DFT results

1. cubic MgHg3S4 [#215]: r²SCAN+rVV10 dE_g/dP 37.1 meV/GPa, computed volume deformation potential of the band gap aV -2.28 eV, computed dE_g^dir/d ln V -2.28 eV, bulk modulus (K) 61.5 GPa